Task: estimate the RPBE on rescaled rev-vdW-DF2 geometries result for Cu_Si in MoSi2(112) (tetragonal phase, Si termination, depth 2.5 Å) (remark: the same calculation in rev-vdW-DF2 missed its lab check on pure metals).
Answer: substitutional formation energy E_form (Cu supplied by solid copper, Si removed to solid silicon) 1.38 eV and E_seg (vs. equivalent site 4.4 Å deep, negative when this site is preferred) -0.34 eV